Formula; Symmetry; Case; Functional; Remark; Result
Be₂CdSe₃; No. 43; (010)-oriented surface, 11.6-Å-thick slab; DFT-r2SCAN; -; surface energy 0.40 J/m²
dizirconium silicide; No. 189; (101̄0)-oriented surface, 12.7-Å-thick slab; DFT-PBEsol; -; density of states within about 0.2 eV of the Fermi level 0.956 states/eV per atom
wolframite-type gallium orthotantalate; -; C at the O position (CO) (next to 2 Ga and 1 Ta), substituted fraction x = 1/16; DFT-r2SCAN; -; "lattice constant a 4.550 Å; lattice constant b 5.731 Å; lattice constant c 5.017 Å; mean distance from the doped site to its 3 nearest neighbours 1.846 Å; change in volume per atom 2.784 %"
Al₂AsIn₂P₃; No. 156; (112̄0)-oriented surface, 8.1-Å-thick slab; DFT-HSE06; -; "mean distance to the nearest neighbour 2.415 Å; distance between the film's outermost nuclei 6.749 Å; shortest distance between two atoms 2.310 Å"
Hf₂S₆Sn; No. 162; -; rVV10; doubtful: the gap is so narrow that the bands may be inverted; mean electron effective mass 0.49 electron masses
YFeF6; Fm-3m; (001) surface, 4.1 Å film; DFT-r2SCAN; -; largest spin moment on one atom 4.052 μB
Cs2KCuF6; Fm-3m; S substituting for F, 1 in 24; r2SCAN+D4; -; "net spin moment of the cell 9 μB; largest spin moment on one atom 1.223 μB"
Al₃Sc₅; No. 123; (110)-oriented surface, 11.0-Å-thick slab; v2-sregTM; -; density of states within about 0.2 eV of the Fermi level 1.123 states/eV per atom
Al₂As₇Ga₅; No. 44; neutral Al vacancy (VAl), supercell of 28 atoms; r2SCAN+rVV10; doubtful: the moment doesn't fit the electron count, so bands are partly filled on this k-mesh; "net spin moment of the cell 0.831 μB; largest spin moment on one atom 0.188 μB"
Al₃Sc₂Zn; No. 194; Cu at the Zn position (CuZn), substituted fraction x = 1/6; DFT-r2SCAN; -; "lattice constant a 5.345 Å; lattice constant c 8.479 Å; mean distance from the doped site to its 6 nearest neighbours 2.589 Å; change in volume per atom -0.558 %"
GaIn₅S₈; No. 82; neutral In vacancy (VIn) (6-fold site), 28-atom supercell, referenced to the pure elements; DFT-r2SCAN; -; formation energy -0.37 eV
CuMnRbS₂; No. 119; -; PBEsol+DMFT; -; "largest lasting moment of a d shell in the paramagnet 4.705 μB; largest instantaneous moment of a d shell 4.737 μB"